Within r²SCAN+rVV10//rev-vdW-DF2, the reaction MoO2(acac)2* → MoO(acac)2* + O* on Mo(110) precovered with 9.1 CO per nm² (1.75 nm² cell, acac: acetylacetonate) (remark: the same calculation in rev-vdW-DF2 missed its lab check on clean surfaces' barriers; the barrier may be too high, as the path starts above the reactants' lowest state; it binds differently on the clean surface) is found to have a TS energy shift, covered minus clean surface, gas-referenced of 2.75 eV.
Within optB88-vdW//rev-vdW-DF2, the step CH3CH2I* → C2H5* + I* on hfac-precovered Rh(111) (1.3 hfac/nm²) (1.57 nm² cell, hfac: hexafluoroacetylacetonate) (remark: the same calculation in rev-vdW-DF2 missed its lab check on clean surfaces' barriers; the clean surface's cell may differ in width; further bonds break past the saddle) is found to have a TS energy shift, covered minus clean surface, gas-referenced of -0.42 eV.
the reaction HI* → H* + I* on Ni-terminated δ-Ni2Si(100) (axes b < a < c) precovered with 6.7 I per nm² (lateral cell area: 1.05 nm²) was studied in optB88-vdW//rev-vdW-DF2 (remark: the same calculation in rev-vdW-DF2 missed its lab check on clean surfaces' barriers; the barrier may be too high, as the path starts above the reactants' lowest state; the saddle is mainly another motion than the bond's breaking; the clean surface's value is doubtful), where its TS energy shift, covered minus clean surface, gas-referenced equals 0.39 eV.
Within RPBE//rev-vdW-DF2, the step CH3OH* → CH3O* + H* on hfac-precovered Ir(211) (1.6 hfac/nm²) (1.82 nm² cell, hfac: hexafluoroacetylacetonate) (remark: the clean surface's cell may differ in width) is found to have a TS energy shift, covered minus clean surface, gas-referenced of -0.30 eV.